Simulation summary

- Ta2SiC [P63/mmc]: r2SCAN formation energy from the elements -0.57 eV/atom
- InZn2AgS4 [No. 31]: HSE06 formation energy from the elements -0.75 eV/atom